Calculated properties

A free-standing 1.33 nm diameter [110] nanowire of Au (Fm-3m) (23 atoms per repeat, 300 K, current along the wire) was studied in DFT (r2SCAN) (remark: not checked against measurements), where its G_ball (ΔEF = -0.2 eV) equals 16.9 G₀, its G_ball (ΔEF = -0.1 eV) equals 17.0 G₀, its G_ball (ΔEF = +0.1 eV) equals 16.5 G₀ and its G_ball (ΔEF = +0.2 eV) equals 15.9 G₀. Mo(PF3) adsorbed on Mo/N-terminated β-Mo2N(001) was studied in rev-vdW-DF2 (remark: this method missed its lab check), where its ΔEf [Mo(s), HF(g), PH3(g), H2(g) reference] equals -0.80 eV. the aqueous equilibrium [Zr(OH)2(H2O)6]²⁺ + NO3⁻ + H⁺ ⇌ [Zr(NO3)(OH)(H2O)5]²⁺ + 2 H2O (ligand, in any protonation state: nitrate) was studied in ωB97M-V/SMD//B3LYP-D4 with 12 explicit outer waters (remark: not checked against measurements, and ωB97M-V/SMD's mean absolute error on binding constants is 1.8 log units), where its log Keq at 25 °C equals 1.7 and its standard Gibbs free energy change for the reaction at 25 °C equals -9.7 kJ mol⁻¹. Within HSE06 on r2SCAN geometries, interstitial La in H-free amorphous SiOC at 9% C (charge +1, Fermi level at mid-gap, mean over cells' lowest sites) (remark: not checked against measurements; the glass is a bond-switching model) is found to have an insertion energy relative to an isolated La atom of -6.01 eV. the gas-phase dissociation MgCl(OEt)⁺ → MgCl + OEt⁺ (rearranged) was studied in ωB97M-V//ωB97X-D3(BJ) (remark: not checked against measurements), where its ΔE_diss(0 K) equals 1.06 eV. Within CCSD(T)//ωB97X-D3(BJ), dissociative electron attachment to gas-phase CF3CHFCHF2 yielding H⁻ and CHF2CFCF3 (parent molecule: 1,1,1,2,3,3-hexafluoropropane) (remark: not checked against measurements) is found to have a 0 K thermochemical threshold energy of 3.64 eV. Within rev-vdW-DF2//r2SCAN+rVV10, the etch step *Ni + *Cl → NiCl(g) (the Ni is an adatom, and takes Cl from the terrace) on NiAl(110), terrace coverage 1.1 Cl/nm² (0.92 nm² cell) (remark: not checked against measurements; the open-shell product is less sure) is found to have a product desorption energy of 3.64 eV. Within hybrid DFT (HSE06), V_O near the interfaces of a Hf0.5Zr0.5O2/SiO2 bilayer on Si(001) (0.1 Å into the amorphous Hf0.5Zr0.5O2 from interface 3, the second interface of SiO2 with Hf0.5Zr0.5O2, at a site bonded to 1 Si + 1 Zr) (remark: one site in one model; one charge is only metastable; this method missed its lab check) is found to have a +1/0 CTL with respect to the VBM of Si of -1.00 eV, a trap depth below the Si conduction band, +1/0 transition of 2.12 eV, a (+1/0) charge transition level above the a-Hf0.5Zr0.5O2 VBM of 2.29 eV, an Ec − E(+1/0), amorphous Hf0.5Zr0.5O2 of 3.02 eV, a (+1/0) charge transition level above the a-SiO2 VBM of 2.86 eV and an Ec − E(+1/0), amorphous SiO2 of 4.61 eV.